{"compound": "Ti6Nb2CN7", "space_group": "R-3m", "system": "spin-orbit: if heavy", "method": "r2SCAN", "r2SCAN logarithmically averaged phonon energy ħω_log, with the spin-orbit coupling correction if any [meV]": 27.2, "clean-limit London penetration depth (r2SCAN, with any spin-orbit correction) [nm]": 45, "r2SCAN superconducting coherence length in the clean limit, including any spin-orbit correction [nm]": 22, "r2SCAN Fermi-surface spread of the superconducting gap Δk, including any spin-orbit correction [%]": 37, "electron–phonon coupling constant times mean square phonon energy (r2SCAN, including any spin–orbit correction) [meV²]": 1277}
{"compound": "AlSc3B", "space_group": "Pm-3m", "system": "spin-orbit: if heavy", "method": "r2SCAN", "r2SCAN logarithmically averaged phonon energy ħω_log, with the spin-orbit coupling correction if any [meV]": 22.1, "clean-limit London penetration depth (r2SCAN, with any spin-orbit correction) [nm]": 96, "r2SCAN superconducting coherence length in the clean limit, including any spin-orbit correction [nm]": 23, "r2SCAN Fermi-surface spread of the superconducting gap Δk, including any spin-orbit correction [%]": 46, "electron–phonon coupling constant times mean square phonon energy (r2SCAN, including any spin–orbit correction) [meV²]": 710}
{"compound": "Nb4BAs3", "space_group": "P63/mmc", "system": "spin-orbit: if heavy", "method": "r2SCAN", "r2SCAN logarithmically averaged phonon energy ħω_log, with the spin-orbit coupling correction if any [meV]": 25.9, "electron–phonon coupling constant times mean square phonon energy (r2SCAN, including any spin–orbit correction) [meV²]": 202}
{"compound": "Sc7YO7", "space_group": "F-43m", "system": "spin-orbit: if heavy", "method": "r2SCAN", "r2SCAN logarithmically averaged phonon energy ħω_log, with the spin-orbit coupling correction if any [meV]": 26.7, "clean-limit London penetration depth (r2SCAN, with any spin-orbit correction) [nm]": 92, "ξ0 (clean limit) [nm]": 14, "r2SCAN Fermi-surface spread of the superconducting gap Δk, including any spin-orbit correction [%]": 28, "electron–phonon coupling constant times mean square phonon energy (r2SCAN, including any spin–orbit correction) [meV²]": 845}
{"compound": "MoNbSi", "space_group": "Fmmm", "system": "spin-orbit: if heavy", "method": "r2SCAN", "r2SCAN logarithmically averaged phonon energy ħω_log, with the spin-orbit coupling correction if any [meV]": 19.1, "clean-limit London penetration depth (r2SCAN, with any spin-orbit correction) [nm]": 63, "r2SCAN superconducting coherence length in the clean limit, including any spin-orbit correction [nm]": 41, "r2SCAN Fermi-surface spread of the superconducting gap Δk, including any spin-orbit correction [%]": 48, "electron–phonon coupling constant times mean square phonon energy (r2SCAN, including any spin–orbit correction) [meV²]": 370}
{"compound": "fcc niobium dihydride", "system": "spin-orbit: if heavy", "method": "r2SCAN", "r2SCAN logarithmically averaged phonon energy ħω_log, with the spin-orbit coupling correction if any [meV]": 22.3, "clean-limit London penetration depth (r2SCAN, with any spin-orbit correction) [nm]": 39, "r2SCAN superconducting coherence length in the clean limit, including any spin-orbit correction [nm]": 549, "r2SCAN Fermi-surface spread of the superconducting gap Δk, including any spin-orbit correction [%]": 25, "electron–phonon coupling constant times mean square phonon energy (r2SCAN, including any spin–orbit correction) [meV²]": 1096}
{"compound": "Ti2Nb4O", "space_group": "C2/m", "system": "spin-orbit: if heavy", "method": "r2SCAN", "r2SCAN logarithmically averaged phonon energy ħω_log, with the spin-orbit coupling correction if any [meV]": 14.6, "clean-limit London penetration depth (r2SCAN, with any spin-orbit correction) [nm]": 52, "ξ0 (clean limit) [nm]": 24, "r2SCAN Fermi-surface spread of the superconducting gap Δk, including any spin-orbit correction [%]": 26, "electron–phonon coupling constant times mean square phonon energy (r2SCAN, including any spin–orbit correction) [meV²]": 447}
{"compound": "Zn2Zr5", "space_group": "I4/mmm", "system": "spin-orbit: if heavy", "method": "r2SCAN", "r2SCAN logarithmically averaged phonon energy ħω_log, with the spin-orbit coupling correction if any [meV]": 11.7, "clean-limit London penetration depth (r2SCAN, with any spin-orbit correction) [nm]": 69, "r2SCAN superconducting coherence length in the clean limit, including any spin-orbit correction [nm]": 55, "r2SCAN Fermi-surface spread of the superconducting gap Δk, including any spin-orbit correction [%]": 30, "electron–phonon coupling constant times mean square phonon energy (r2SCAN, including any spin–orbit correction) [meV²]": 167}